Relaxed structures from a DFT study of the gas-phase ligand exchange Co(Me-amd)2 + AlCl3 → Co(Me-amd)Cl + Al(Me-amd)Cl2; Me-amd: N,N'-dimethylacetamidinate

They can include metastable forms and fragments. Learned potentials proposed many of the starting structures.

A free molecule (8 C, 1 Co, 18 H and 4 N atoms, quartet), relaxed in ωB97X-D3(BJ):
31
pbc="F F F"
Co 0 -0.004 0.001
C 0.016 -2.807 -1.803
H 0.414 -3.353 -0.935
H -0.929 -3.303 -2.096
H 0.734 -2.947 -2.634
N -0.166 -1.421 -1.447
C -0.633 -0.525 -2.309
C -1.01 -0.878 -3.725
H -0.135 -1.289 -4.253
H -1.385 -0.012 -4.285
H -1.784 -1.661 -3.722
N -0.72 0.686 -1.775
C -1.194 1.842 -2.499
H -1.163 2.716 -1.832
H -0.571 2.083 -3.381
H -2.24 1.734 -2.844
C 2.834 1 1.439
H 2.938 2.028 1.839
H 3.407 0.327 2.105
H 3.328 0.983 0.456
N 1.458 0.596 1.283
C 0.62 0.53 2.312
C 1.033 0.868 3.721
H 1.866 0.219 4.032
H 0.209 0.752 4.436
H 1.397 1.906 3.765
N -0.594 0.139 1.944
C -1.692 -0.015 2.868
H -1.963 0.929 3.377
H -1.495 -0.775 3.648
H -2.58 -0.348 2.311

A free molecule (8 C, 1 Co, 18 H and 4 N atoms, doublet), relaxed in ωB97X-D3(BJ):
31
pbc="F F F"
Co 0.001 0 0
C 0.963 -2.283 2.043
H 0.462 -2.565 2.988
H 0.677 -3.032 1.29
H 2.054 -2.374 2.198
N 0.566 -0.979 1.578
C 0.746 0.149 2.24
C 1.395 0.295 3.59
H 0.768 0.914 4.249
H 1.562 -0.678 4.069
H 2.366 0.806 3.485
N 0.297 1.168 1.511
C 0.53 2.547 1.855
H 0.169 2.794 2.871
H -0.014 3.192 1.151
H 1.6 2.83 1.803
C -0.962 2.283 -2.043
H -0.663 3.034 -1.297
H -2.056 2.378 -2.184
H -0.473 2.56 -2.996
N -0.564 0.979 -1.579
C -0.746 -0.149 -2.24
C -1.397 -0.295 -3.589
H -2.37 -0.801 -3.481
H -0.774 -0.919 -4.248
H -1.561 0.677 -4.07
N -0.296 -1.168 -1.512
C -0.528 -2.547 -1.856
H -1.598 -2.83 -1.807
H -0.163 -2.794 -2.87
H 0.014 -3.193 -1.15

A free molecule (4 C, 1 Cl, 1 Co, 9 H and 2 N atoms, quartet), relaxed in ωB97X-D3(BJ):
17
pbc="F F F"
Co 1.986 -0.343 1.07
C 0.013 -2.338 -0.636
H -0.98 -2.629 -0.248
H -0.071 -2.23 -1.733
H 0.703 -3.17 -0.437
N 0.521 -1.142 -0.004
C -0.113 0.028 -0.055
C -1.418 0.227 -0.772
H -2.187 -0.423 -0.328
H -1.762 1.267 -0.726
H -1.312 -0.068 -1.827
N 0.561 0.965 0.602
C 0.125 2.339 0.727
H 0.863 2.891 1.325
H 0.046 2.846 -0.251
H -0.849 2.426 1.241
Cl 3.873 -0.648 2.05

The products' complex (1 Al, 8 C, 3 Cl, 1 Co, 18 H and 4 N atoms, quartet), relaxed in ωB97X-D3(BJ):
35
pbc="F F F"
Co -1.113 1.639 -0.483
C -0.745 -2.794 -2.168
H -1.483 -3.397 -1.625
H -1.114 -2.664 -3.199
H 0.193 -3.373 -2.205
N -0.582 -1.512 -1.481
C 0.254 -0.592 -2.008
C 1.169 -1.027 -3.13
H 1.815 -1.854 -2.799
H 1.798 -0.212 -3.498
H 0.568 -1.401 -3.971
N 0.261 0.631 -1.544
C 1.298 1.577 -1.964
H 1.247 2.467 -1.321
H 2.311 1.154 -1.871
H 1.142 1.928 -2.997
C -0.614 2.974 2.138
H -1.304 2.978 2.999
H 0.39 3.259 2.494
H -0.953 3.741 1.429
N -0.606 1.685 1.452
C -0.193 0.607 2.057
C 0.402 0.681 3.445
H 0.366 -0.285 3.961
H -0.138 1.417 4.053
H 1.453 1.006 3.388
N -0.277 -0.592 1.433
C 0.548 -1.697 1.933
H 0.13 -2.172 2.836
H 1.58 -1.374 2.138
H 0.605 -2.479 1.161
Al -1.466 -1.199 0.131
Cl -2.362 -2.992 0.844
Cl -3.047 0.252 -0.261
Cl -1.532 3.618 -1.364

An intermediate (1 Al, 8 C, 3 Cl, 1 Co, 18 H and 4 N atoms, quartet), relaxed in ωB97X-D3(BJ):
35
pbc="F F F"
Co 0.268 0.608 0.52
C 1.109 1.059 -4.242
H 1.658 1.998 -4.376
H 1.733 0.249 -4.653
H 0.187 1.126 -4.843
N 0.827 0.871 -2.817
C 0.172 -0.244 -2.425
C -0.233 -1.224 -3.503
H -0.856 -0.72 -4.255
H 0.661 -1.6 -4.023
H -0.789 -2.078 -3.11
N -0.095 -0.46 -1.161
C -0.8 -1.684 -0.768
H -1.814 -1.736 -1.198
H -0.246 -2.594 -1.048
H -0.905 -1.686 0.325
C 1.813 -1.15 2.861
H 2.665 -1.244 2.173
H 2.169 -0.594 3.748
H 1.539 -2.171 3.188
N 0.735 -0.48 2.172
C -0.401 -0.118 2.757
C -0.767 -0.399 4.19
H -1.776 -0.834 4.244
H -0.788 0.544 4.759
H -0.058 -1.083 4.672
N -1.191 0.558 1.928
C -2.45 1.128 2.343
H -3.194 0.357 2.621
H -2.347 1.817 3.202
H -2.871 1.706 1.508
Al 1.385 2.184 -1.627
Cl 2.368 3.786 -2.586
Cl -0.326 2.844 -0.474
Cl 2.619 1.261 -0.103
